Computed values

Q: What does DFT (r2SCAN) give for ScYAl2O6 [P-3m1]?
A: The calculated bandgap energy is 4.7 eV.

Task: estimate the DFT-PBE result for Li1 Ni1 Sn2 [No. 164].
Answer: calculated bandgap energy 0.0 eV

Task: estimate the HSEsol result for SrAl2HfO6 [Imm2] (on the lattice of SrAl2TiO6).
Answer: calculated bandgap energy 5.5 eV

As measured, MgF2 (P42/mnm) has an optical gap of 11.8 eV (single crystal).
Task: estimate the DFT-PBEsol result for fluorite-type MgF2 [Fm-3m].
Answer: calculated bandgap energy 6.3 eV